{"formula": "InGaZnO₄ (amorphous, low density, 5.53 g/cm³)", "case": "Zn atom (neighbours O at 1.94, 1.97, 2.04, 2.18 and 2.26 Å; nearest metal Zn at 2.81 Å; 4.53 Å from the defect) at an O vacancy (charge +1; the missing O was bonded to 1 In, 1 Ga and 1 Zn; nearest metals Ga at 1.9 Å, In at 2.1 Å, Zn at 2.7 Å, Zn at 2.8 Å and Zn at 3.4 Å)", "xc": "DFT-r2SCAN", "remark": "not checked against measurements; a learned potential made the glass; it may ionize in a larger cell; the isotropic part lacks core polarization; this form is never the stable one in HSE06", "isotropic part of the ⁶⁷Zn hyperfine interaction [MHz]": 25.9, "smallest-magnitude ⁶⁷Zn A-tensor principal component [MHz]": 24.7, "intermediate-magnitude principal component of the zinc-67 hyperfine interaction [MHz]": 25.3, "principal ⁶⁷Zn hyperfine coupling constant of largest magnitude [MHz]": 27.6}
{"formula": "non-crystalline In–Ga–Zn oxide with [In]:[Ga]:[Zn] = 4:2:3", "case": "O atom (bonded to 4 In; 3.84 Å from the defect) at interstitial H (charge -1; as a hydroxyl; nearest metals Zn at 2.4 Å, In at 2.6 Å, In at 2.6 Å, In at 3.0 Å and In at 3.0 Å)", "xc": "DFT-r2SCAN", "remark": "such values missed their lab check; a learned potential made the glass; it may ionize in a larger cell; metals trap two of the electrons, and in HSE06 such forms are almost never as stable as charge +1; includes a lasting rearrangement of the glass", "¹⁷O quadrupolar coupling constant C_Q [MHz]": 2.57, "asymmetry η_Q of the quadrupole coupling tensor": 0.43}